* near-interfacial O vacancy in the Al2O3/InP(001) heterostructure (In-terminated substrate), 0.1 Å into the amorphous Al2O3 from interface 1, the upper cation-terminated (001) face of InP against Al2O3: DFT (r2SCAN) (remark: one site in one model; includes a wider rearrangement of the stack; a lower structure may be missing; the same calculation in HSE06 missed its lab check) E(+2/0) − E_V, with E_V of InP 0.11 eV